First-principles data

r2SCAN meta-GGA gives Ga2Ru2La (#139) an average interband ε₂ between 800 and 2500 nm of 35. r2SCAN meta-GGA predicts that RhFeTi6 (#139) has an average interband ε₂ between 800 and 2500 nm of 41. r2SCAN meta-GGA gives CuRhTa (#44) an average interband ε₂ between 800 and 2500 nm of 20. r2SCAN meta-GGA gives Ni4La11Ge6 (#12) an average interband ε₂ between 800 and 2500 nm of 28.